## half-Heusler MgNiSb in F-43m
r2SCAN+rVV10 results
energy of formation: -0.4 eV/atom

## Ca2 Ho1 O6 Ta1 in P21/c
r2SCAN results
volume: 13 Å³/atom

## Co1 Sc1 Si1 in Pnma
r2SCAN results
energy of formation: -0.8 eV/atom

## Al2 Ge1 Mg1 N4 in I-42m
fully quasi-harmonic phonons in HSE06 (with r2SCAN's k-mesh correction) results
mean linear thermal expansion at 300 K in the full quasi-harmonic approximation by HSE06: 3.4 10⁻⁶/K